Calculated properties

HSE06 predicts that VCuO3 in C2/m has a formation enthalpy of -1.80 eV atom⁻¹.
r²SCAN predicts that InZr2N3 in P-3m1 has a formation enthalpy of -1.27 eV atom⁻¹.
r²SCAN predicts that Pb2Pd5Hf in I4/mmm has a formation enthalpy of -0.42 eV atom⁻¹.
r²SCAN gives CrY2O6 in P21/m a formation enthalpy of -3.04 eV atom⁻¹.
r²SCAN+rVV10 predicts that kesterite ZnAg2SiSe4 has a formation enthalpy of -0.45 eV atom⁻¹.
LDA gives Ti2BC in C2/m a formation enthalpy of -0.94 eV atom⁻¹.
r²SCAN gives Ga7ScN8 in Cm a formation enthalpy of -0.77 eV atom⁻¹.
r²SCAN predicts that antiperovskite InFe3N has a formation enthalpy of 0.04 eV atom⁻¹.
r²SCAN+rVV10 predicts that antiperovskite La3InO in Pm-3m has a formation enthalpy of -1.63 eV atom⁻¹.
r²SCAN predicts that Zr5Au2N4 in R-3m has a formation enthalpy of -1.49 eV atom⁻¹.
r²SCAN predicts that Au2Hf3C2 in R-3m has a formation enthalpy of -0.85 eV atom⁻¹.
r²SCAN+rVV10 gives GaSiAs in Cmc21 a formation enthalpy of -0.23 eV atom⁻¹.